Computed values

EuInGe2O7 [C2] by r²SCAN → EFG tensor eigenvalue V_zz for In -7.15 ×10²¹ V/m², (V_xx − V_yy)/V_zz at the In site 0.43, In quadrupolar coupling constant C_Q (absolute value) 133 MHz, highest In NQR frequency 21.9 MHz, EFG tensor eigenvalue V_zz for Ge 6.34 ×10²¹ V/m², (V_xx − V_yy)/V_zz at the Ge site 0.36
monoclinic C7H7CaNO6 [C2/c, #15] by r2SCAN+rVV10 → EFG tensor eigenvalue V_zz for Ca -1.75 ×10²¹ V/m², (V_xx − V_yy)/V_zz at the Ca site 0.78, Ca quadrupolar coupling constant C_Q (absolute value) 1.72 MHz, highest Ca NQR frequency 0.346 MHz, EFG tensor eigenvalue V_zz for N -8.83 ×10²¹ V/m², (V_xx − V_yy)/V_zz at the N site 0.26